Calculated properties

Fe2O3·5H2O in C2, monoclinic
functional: r²SCAN+U+rVV10
bulk modulus: 39 GPa

LaAl in Pm-3m, cubic
functional: DFT (r2SCAN)
bulk modulus: 51 GPa